First-principles data

When an O atom (neighbours Ga at 1.92 Å (which has 4 O), Ga at 1.94 Å (4 O), Zn at 1.99 Å (5 O), In at 2.28 Å (6 O); 2.47 Å from the defect) at an O vacancy (charge +2; the missing O was bonded to 2 In and 1 Ga; nearest metals Ga at 2.4 Å, In at 2.5 Å, In at 2.5 Å, Ga at 3.0 Å and Zn at 3.1 Å) in amorphous InGaZnO4 (1 eV broadening, energy scale calibrated to ZnO's measured peak) is calculated with r2SCAN with a full core hole (remark: such values missed their lab check; a learned potential made the glass), the O K-edge absorption onset at a cross section of 0.25 Mb is 532.67 eV, the centroid energy of the O K-edge absorption spectrum between 528 and 548 eV is 538.91 eV, the X-ray absorption peak energy E_p (O K edge, 1st of 3 peaks) is 535.0 eV, the O K-edge absorption peak energy (2nd of 3 peaks) is 539.0 eV and the oxygen K-edge NEXAFS peak position (3rd peak out of 3) is 546.6 eV.